At the DFT-PBEsol level, PbCdTe2 (R3m) shows a conduction-band effective mass of 0.44 mₑ.